First-principles data

| formula | space group | case | functional | remark | result |
|---|---|---|---|---|---|
| amorphous Ga-Zn mixed oxide with a molar Ga-to-Zn ratio of 1:5 | - | O atom (bonded to 4 Zn; 3.42 Å from the defect) at an O vacancy holding two H (charge 0; as two H on metals; the missing O was bonded to 1 Ga and 3 Zn; nearest metals Ga at 1.8 Å, Zn at 2.0 Å, Zn at 2.7 Å, Zn at 2.8 Å and Zn at 3.1 Å) | r²SCAN | not checked against measurements; a learned potential made the glass; with the core hole its sign may differ | initial-state O 1s binding-energy shift (relative to its element's mean in the defect-free film) 0.07 eV; initial-state O 1s binding-energy shift (relative to the same atom without the defect) -0.05 eV |
| W self-diffusion along the Σ9 (221)[1-10] symmetric tilt grain boundary in bcc W | - | - | r²SCAN | this method missed its lab check; may depend on the cell's width | migration barrier of the W self-interstitial (along [1-10]) 2.55 eV; migration barrier of the W self-interstitial (along [11-4]) 2.55 eV |
| O vacancy near the interface of orthorhombic Hf0.5Zr0.5O2(100) on amorphous Al2O3 | - | 2.3 Å into the amorphous Al2O3 from interface 1, total charge 0, reaction: the O vacancy + H2 → 2 H on its cations | r²SCAN+rVV10 | one path at one site in one model; not checked against measurements | energy of the initial state relative to the neutral site alone and H2 in the gas 0.46 eV; energy of the transition state relative to the neutral site alone and H2 in the gas 1.29 eV; energy of the final state relative to the neutral site alone and H2 in the gas -0.78 eV |
| tetragonal niobium trialuminide | I4/mmm, #139 | interstitial P diffusion, highest-D direction, (001) in-plane, exposed to PH3 and H2 each at 1 bar, Henrian behavior and no compound precipitation assumed | PBEsol + harmonic transition-state theory on rescaled r²SCAN geometries and vibrations | not checked against measurements | log10 of the permeability in atoms/(m s) (100 °C) -35.9; log10 of the permeability in atoms/(m s) (400 °C) -9.6; log10 of the permeability in atoms/(m s) (800 °C) 2.8 |